Computed values

1. hafnium zirconium titanium nitride (HfZrTiN₃) (P3m1), W dopant on a Zr site (WZr), 1 out of 4: GGA-PBEsol substitution energy E_sub 3.6 eV
2. ZrO2, (100) film, about 9 Å thick: HSE06 theoretical smallest valence-to-conduction band gap at the same k-point 4.501 eV
3. barium silver zirconium oxide (BaAg₂ZrO₄) (C2/m): GGA-PBE volume 19 Å³/atom
4. magnesium tin zinc oxide (Mg₂SnZnO₄) (Cmmm): r²SCAN (remark: doubtful: the cell and its end members may not have kept one structure) excess enthalpy over a mechanical mixture of Cmmm Mg₃ZnO₄ and Cmmm Sn₃ZnO₄ 187.9 meV per atom
5. Nb₂CN (110) surface (P4/mmm), thickness t = 4.4 Å: PET-OMAD-S (machine-learned potential) surface energy σ 1.3 J m⁻²
6. Mn₃Sn intermetallic (P6₃/mmc), (0001) facet, thickness t = 8.6 Å: GGA-PBE E_vac − EF 4.4 eV
7. magnesium mercury zinc telluride (MgHgZnTe₃) (Imm2): GLLB-SC theoretical band gap 1.5 eV
8. InAlPAs (Pm), neutral native Al interstitial (Alᵢ), 24-atom supercell, referenced to the pure elements: MACE-MPA-0 (machine-learned potential) defect formation enthalpy ΔHf 2.1 eV
9. zincblende GaAs (110) surface, thickness t = 16.0 Å: GGA-PBEsol surface energy σ 0.7 J m⁻² [experimental value: surface energy = 0.87 J/m² ((110) face, fracture energy, fracture experiments)]
10. Ge₂SiN₄ (Pm), O dopant on a N site (ON) (site 2 of 8), O doping level: 6.25%: GGA-PBEsol unit-cell edge length a 7.987 Å, cell length b 3.028 Å, lattice constant c 8.012 Å, ⟨d⟩ from the doped site to its 3 NNs 1.926 Å, relative change in mean atomic volume 1.843 %
11. MgGeN₂ (R3m), neutral native N interstitial (Nᵢ), 28-atom supercell, referenced to the pure elements: PBEsol+D3 (remark: doubtful: it includes the strain energy of another functional's geometry) defect formation enthalpy ΔHf 2.7 eV
12. Hg5Se4Te (I-4m2), (100) surface, 8.8 Å film: GGA-PBEsol average nearest-neighbor distance 2.619 Å, z_max − z_min of the slab's atomic positions 7.291 Å, shortest nearest-neighbor distance 2.585 Å